Computed values

missing O atom with H added, near the boundary of amorphous ZrO2 on amorphous Al2O3 (z = 5.4 Å into amorphous ZrO2, with z = 0 at interface 1) was studied in HSE06 (remark: one site in one model; the passivant doesn't stay bonded at the defect; includes a wider rearrangement of the stack; this method missed its lab check), where its Et − Ev (+3/+1), a-ZrO2 equals 3.13 eV.